DFT results

## 5-cation-layer free-standing (11-20) slab of hexagonal wurtzite GaN (P63mc), before adsorption
r²SCAN+rVV10 results
remark: not checked against measurements
surface stress along the cell's 5.19 Å edge (positive if tensile): -0.74 N/m
surface stress perpendicular to the cell's 5.19 Å edge (positive if tensile): -0.63 N/m
magnitude of the shear surface stress along the cell's 5.19 Å edge: 0.00 N/m